Simulation summary

r2SCAN gives Mg at the Σ5 (310)[001] symmetric tilt grain boundary in bcc Mo (substituting for Mo, 6.37 solute atoms per nm²) (remark: the solute changed the boundary's structure) a shortest Mg-Mo distance of 2.82 Å, a shortest Mg-Mg distance of 3.15 Å, a Bader charge of the Mg solute of 1.53 e and an expansion normal to the boundary, relative to the clean one of 0.13 Å.